Calculated properties

With a mean-field microkinetic model on r²SCAN+rVV10//rev-vdW-DF2 (worse than guessing on published processes), we obtain for the thermal Ir ALD process (precursor: Ir(C2H4)2(C5H5), reactants: O₂ then CH₃OH, substrate: Ir(111)) (doses: 10 Pa for 2 s then 100 Pa for 10 s then 100 Pa for 10 s, with 5 s purges) (remark: this model missed its lab check; the model has no sink for the precursor's carbon, so any that stays limits growth; no growth of Ir; that may be false, as this functional puts deposition too far uphill) a net Ir growth per cycle at 400 °C of 0.00 atoms/nm².